Formula	Symmetry	Case	Theory	Remark	Calculated band gap [eV]	experiment
SnPbSSe	R3m	+2.4% biaxial strain in the (0001) plane	PBE0-1/3	doubtful: the cells may differ in a second way, such as a distortion that only some of them made, so their differences needn't come from the stated change	1.3	-
SnSrN	P4/nmm	-	optB88-vdW	-	0.0	-
InZn₂Ca	P4/mmm	on the lattice of CaAu2In	LDA	-	0.0	-
ordered Zn₁.₅Cd₀.₅OS	C2	+1% biaxial strain in the (001) plane	vdW-DF-cx	-	0.8	-
ZnNiTe	P4/nmm	-	HSE06	-	0.0	-
InZnY₁₀	I4/mmm	-	HSE06	-	0.0	-
MoPt2-type Pt₂V	-	+2% biaxial strain in the (001) plane	PBEsol	-	0.0	-
PtMg	P4/mmm	-	HSE06	-	0.0	-
C15 Ir₂Y	Fd3̄m	-	r2SCAN	-	0.0	band gap 0 eV (a metal, no gap)
Cs2LaBiS4	P2/m	on the lattice of Rb2LaBiS4	HSE06	-	2.5	-
cinnabar mercury telluride	-	-2% biaxial strain in the (11-20) plane	DD-r2SCANH	-	1.1	unstrained HgTe (phase not stated): band gap 0.0 eV (zero-gap material)
TiPtGeSi	Pmn2₁	-	HSE06	-	0.0	-